| formula | symmetry | system | method | remark | work function φ [eV] | lab value |
|---|---|---|---|---|---|---|
| BiSbTe$_{3}$ | - | Hg replacing Sb (HgSb) in a sheet, substitution level 1/4 | PBE+rVV10L | - | 5.1 | - |
| PdNiGe$_{2}$ (010) surface | P2$_{1}$/m | 3.6-Å-thick slab | PW91 | - | 4.7 | - |
| CaGe | - | (001) film, about 8 Å thick, with Gd for the outermost Ca | PBEsol+U | - | 3.3 | - |
| WPt (110) surface | P4/mmm | 11.6-Å-thick slab | optB88-vdW | - | 4.9 | - |
| ordered Ta$_{0.5}$Nb$_{0.5}$Tc | - | slab cut parallel to the (110) plane, thickness ~9 Å, Zr replacing the outermost Ta atoms | PBE | - | 4.3 | - |
| L12 Ag$_{3}$In (111) surface | - | 4.9-Å-thick slab | PBE+D3(BJ) | - | 4.2 | - |
| Hf2As2BrI | Pmm2 | sheet, 2 layers | LDA | doubtful | 5.3 | - |
| PdPt3 | Pm-3m | (111) surface, 6.9 Å film | LDA | - | 6.0 | - |
| BaSi$_{2}$ (11$\bar{2}$0) surface | P6/mmm | 10.3-Å-thick slab | PBE+D3 | - | 3.1 | - |
| LiTiO$_{2}$ (100) surface | I4$_{1}$/amd | 6.1-Å-thick slab | r2SCAN | - | 2.2 | - |
| hcp Cd (0001) surface | - | 15.9-Å-thick slab | RPBE | - | 3.6 | Cd (P63/mmc): work function 4 eV (photoelectric) |
| TiMo (010) surface | Cmmm | 13.8-Å-thick slab | LDA | - | 4.9 | - |
| MoGeSi (100) surface | I4mm | 8.2-Å-thick slab | PBE | - | 4.7 | - |
| ordered FeGe$_{0.5}$Si$_{0.5}$ (100) surface | P2$_{1}$ | 4.6-Å-thick slab | LDA | - | 4.6 | - |
| Au | Fm-3m | (111) surface, 9.5 Å film | r²SCAN+D3(BJ) | - | 5.1 | work function 5.3 eV (single crystal, (111) face) |
| CoNiSi$_{4}$ (101) surface | P4/mmm | 12.4-Å-thick slab | LDA | - | 5.1 | - |
| ordered W$_{0.5}$Mo$_{0.5}$Si$_{2}$ (100) surface | C2/m | 7.8-Å-thick slab | PBEsol | - | 4.5 | - |
| Ru2CuAl6 | C2/m | (100) surface, 8.4 Å film | r2SCAN | - | 3.9 | - |
| CaB$_{6}$ (110) surface | Pm$\bar{3}$m | 11.7-Å-thick slab | PBE | - | 5.1 | CaB6 (Pm-3m): work function 2.86 eV (Richardson constant 2.6 A/cm2K2) |
| Ag$_{2}$CuSn (100) surface | Pmn2$_{1}$ | 9.2-Å-thick slab | PBEsol | - | 4.6 | - |
| YCl | - | S replacing Cl (SCl) in a sheet, 5.56% S doping | PBE | doubtful | 4.6 | - |
| NbW$_{2}$S$_{5}$Se | Cm | atomically thin sheet, 2-layer slab | LDA | doubtful | 5.9 | - |
| MoAl$_{5}$ (10$\bar{1}$0) surface | P6$_{3}$22 | 4.3-Å-thick slab | PBE | - | 4.4 | - |
| GeIn$_{2}$Te$_{4}$ | R3m | atomically thin sheet, thickness 1 layer | rev-vdW-DF2 | doubtful | 5.3 | - |